First-principles data

When a Ge vacancy near the SiO₂/relaxed Si₀.₂₅Ge₀.₇₅(001) interface (depth in Si₀.₂₅Ge₀.₇₅ = 9.0 Å relative to interface 2, first-shell neighbours 3×Ge, 1×Si) is calculated with HSE06 (remark: one site in one model; shallow levels aren't counted; a nearby site is lower; a lower state of another sort isn't counted), the stable charge state at the VBM of Si₀.₂₅Ge₀.₇₅ is 0.00 e and the stable charge state at the CBM of Si₀.₂₅Ge₀.₇₅ is -2 e.